With optB88-vdW//rev-vdW-DF2, we obtain for cleavage of hydrogen from surface-bound SiHI₃, with SiI₃ and H both staying adsorbed, on NiSi₂(111) terminated by silicon (remark: not checked against measurements) a reaction energy (each species adsorbed separately) of -0.96 eV. Calculations on an unsaturated Si bond (backing atoms Ge, Ge, O) in the vicinity of the boundary between HfO₂/SiO₂ and Si₀.₇₅Ge₀.₂₅(001) constrained to the Si in-plane lattice parameter (0.4 Å into the Si0.75Ge0.25 from interface 4, the lower (001) face of Si0.75Ge0.25 against SiO2, Fermi level at the VBM of Si0.75Ge0.25, against H2 molecules) with r2SCAN meta-GGA (remark: one site in one model; not checked against measurements) yield a formation energy from the H-passivated site (charge +1) of 1.61 eV, a formation energy from the H-passivated site (charge 0) of 1.33 eV and a formation energy from the H-passivated site (charge -1) of 1.81 eV. With HSE06 on r²SCAN geometries, we obtain for an In atom (neighbours O at 2.05, 2.09, 2.10 and 2.16 Å; H at 1.97 Å; nearest metal Ga at 2.94 Å; 1.97 Å from the defect) at an O vacancy holding one H (charge 0; as H on metal; the missing O was bonded to 1 Ga and 2 Zn; nearest metals Ga at 1.7 Å, Zn at 1.8 Å, Zn at 1.8 Å, In at 3.1 Å and Zn at 3.5 Å) in low-density a-InGaZnO₄ model with ρ = 5.24 g·cm⁻³ (remark: a learned potential made the glass; it may ionize in a larger cell; this form is never the stable one in HSE06) a net s spin on the atom (in its PAW sphere) of 0.017 electrons, a net p spin on the atom (in its PAW sphere) of 0.019 electrons and a net d spin on the atom (in its PAW sphere) of 0.006 electrons. Calculations on a Hᵢ center in iridium (Fm3̄m, cubic) (alternative low-energy site, H coordinated by 4 Ir, 1.67 Å from the nearest ideal Ir position) with r2SCAN meta-GGA (remark: rough, from a coarse k-mesh) yield a relaxation volume of 3.8 Å³. Calculations on NO adsorbed on bare C54-TiSi2(001) (coverage 0.64 per nm², reacted: split into N (on Si and Ti) and O (on Si and Ti), 1 N-O bond opened) with r²SCAN+rVV10 (remark: not checked against measurements; the thin slab distorts; the surface is metastable, as it has a lower form; other products may be lower) yield a reactive adsorption energy from the gas (negative if exothermic) of -6.87 eV. Calculations on the (N_O–Vac_Al) defect complex in corundum (alumina) (charge -1, spin 1/2, about C1 symmetry, nucleus: O with 1 N at 1.42 Å and 2 Al at 1.92 to 2.00 Å, 1.42 Å from the atom with the most spin) with r²SCAN on HSE06 geometries yield a quadrupole coupling eQVzz/h of ¹⁷O of -12.5 MHz and a net spin on the atom (in its Voronoi cell) of 0.086 electrons. With rev-vdW-DF2, we obtain for SiCl₂CH₃* → CH₃* + SiCl₂* over Ni-terminated δ-Ni₂Si (100) (b < a < c) (remark: not checked against measurements) a reaction energy (each species adsorbed separately) of 0.51 eV. With RPBE on rescaled r²SCAN geometries, we obtain for a freestanding 0.68-nm-thick (110)-oriented thin film of tungsten disilicide (I4/mmm, tetragonal) (3 monolayers, 300 K, transport along [11̄0]) (remark: not checked against measurements) a ballistic conductance per width of 7.31 G₀/nm, a ballistic conductance per cross-sectional area of 0.823 ×10¹⁵ S/m², a ratio to the bulk's ballistic conductance per area of 6.19 and a ratio to the bulk's conductivity (at the same constant relaxation time) of 3.52. Calculations on the H₂/W(110) adsorption system with r²SCAN+rVV10//rev-vdW-DF2 (remark: the same calculation in rev-vdW-DF2 missed its lab check on binding energies) yield a harmonic free energy of adsorption at 10 Pa (200 °C) of 0.38 eV, a harmonic free energy of adsorption at 10 Pa (300 °C) of 0.57 eV and a harmonic free energy of adsorption at 10 Pa (400 °C) of 0.76 eV. Calculations on AlCl₃ adsorbed on hydroxylated tetragonal SrTiO₃(001), SrO-terminated, with 3.3 OH bridging two Sr and 3.3 lattice OH per nm² (0.83 intact molecules per nm²) with r²SCAN+rVV10 (remark: the real surface's reconstruction is left out; the surface is metastable, as it has a lower form) yield a shortest bond from adsorbate Cl to surface Sr of 3.06 Å, a shortest bond from adsorbate Al to surface O of 1.76 Å and a largest change in Al-Cl bond length on adsorption of 0.248 Å. Calculations on HF attack in aqueous solution that breaks the Si–Si bond of Si(OH)F-Si on a (100)-type edge of a ten-atom silicon cage passivated with hydrogen (3 added explicit waters, c(etchant) = 1 mol/L, along the associative path) with ωB97M-V/SMD//B3LYP-D4 (remark: this method missed its lab check) yield a gas-phase electronic part of the Gibbs energy barrier at 25 °C of 45.8 kJ/mol, a continuum solvation part of the Gibbs energy barrier at 25 °C of -53.1 kJ/mol, a zero-point part of the Gibbs energy barrier at 25 °C of 6.6 kJ/mol, a thermal enthalpy part of the Gibbs energy barrier at 25 °C of 1.2 kJ/mol and an entropic (-TΔS) part of the Gibbs energy barrier at 25 °C of 49.9 kJ/mol. With transition-state theory on rev-vdW-DF2//r²SCAN+rVV10, we obtain for the reaction [C2H3O2]* + Ru(tmm)(CO)3 → [C2H3O2]Ru(tmm)(CO)2* + CO (Ru(tmm)(CO)3 = tricarbonyl(trimethylenemethane)ruthenium) at a full inhibitor layer of acetic acid (bound by AcOH + OH* → C2H3O2* + H2O; 4.1 per nm²) on amorphous MoO₃ with 4.1 OH/nm² (model of the native oxide on Mo) (1.46 nm² periodic slab, gas held at 10 Pa) (remark: not checked against measurements; a structure isn't fully relaxed; from a constrained structure, not a true saddle; one patch of a glass that a learned potential made; the reference layer relaxed to a lower form; with estimated vibrations) a log10 of the net rate per site in s⁻¹, ignoring competing reactions (150 °C) of -17.2, a log10 of the net rate per site in s⁻¹, ignoring competing reactions (250 °C) of -14.1 and a log10 of the net rate per site in s⁻¹, ignoring competing reactions (350 °C) of -11.9.